First-principles data

| compound | case | theory | remark | nearest-neighbour distance from the molecule's Co to surface H [Å] | total Bader charge of the adsorbed molecule [e] |
|---|---|---|---|---|---|
| methylated amorphous SiO2 (a model of SiOCH), with 2.8 Si-CH3 and 1.4 OH per nm² | dicobalt hexacarbonyl tert-butylacetylene adsorbed, 1.45 nm² cell | r2SCAN+rVV10 | one patch of a glass that a learned potential made; the slab may have a lower form | 2.62 | 0.02 |